DFT results

amorphous Ga-Zn oxide (Ga:Zn = 2:1), Ga atom (bonded to 4 O at 1.82 to 1.93 Å), defect-free, quenched sample 4
functional: r²SCAN with semicore states
remark: such values missed their lab check; a learned potential made the glass
nuclear quadrupole coupling constant C_Q of ⁷¹Ga: -25.3 MHz